| Crystal | System | Method | Remark | Oxygen-17 quadrupolar coupling C_Q [MHz] |
|---|---|---|---|---|
| amorphous InGaZnO₄ | O atom (bonded to 2 In and 1 Ga; to 3 In and 1 Ga without the defect; 3.90 Å from the defect) at interstitial H (charge +1; as a hydroxyl; nearest metals Ga at 2.4 Å, Ga at 2.5 Å, In at 2.5 Å, In at 2.6 Å and Zn at 3.3 Å) | HSE06 on r2SCAN geometries | such values missed their lab check; a learned potential made the glass | -3.18 |